Simulation summary

AlGaO₃ [R3̄] was studied in DFT (PBEsol), where its incompressibility equals 230 GPa. Within MACE-MPA-0 (machine-learned potential), CdMg₂O₄Zn [Cm] is found to have an incompressibility of 102 GPa.